DFT results

r²SCAN predicts that the F_O defect in amorphous InGaZnO4 (at an O site originally bonded to Ga at 1.92 Å, Zn at 2.00 Å, Ga at 2.11 Å, In at 2.25 Å, Fermi level at the conduction band minimum, against ½F2 and ½O2) (remark: a learned potential made the glass; not checked against measurements; one site in one model; in a larger cell the conduction band may take its electrons) has an energy of formation for charge state -1 of 0.72 eV.
GGA-PBEsol predicts that an arsenic interstitial in magnesium oxide (in the lowest form on its migration path) (remark: not checked against measurements) has a ΔV_rel (q = -1, E_F = E_V) of 40.2 Å3 and a trace of the relaxation volume tensor for q = -1, E_F at the CBM of 30.4 Å3.
rev-vdW-DF2 gives a substitutional Pt impurity at a lattice site 1.4 Å beneath the (100) surface of Mo a height of the platinum atom over the uppermost atoms of the pristine surface of -1.11 Å, an off-centre displacement of the platinum atom of 0.34 Å, a r(Pt–nearest Mo) of 2.74 Å, a Pt Bader charge of -1.12 e and a largest shift in a host atom's position of 0.43 Å.
scalar-relativistic PBE0 predicts that a pair of neutral Rh and Cs atoms in vacuum (lowest electronic state found, spin-unrestricted) (remark: unlike r2SCAN's) has a number of spin-up minus spin-down electrons with the atoms 0.7 Å apart of 2.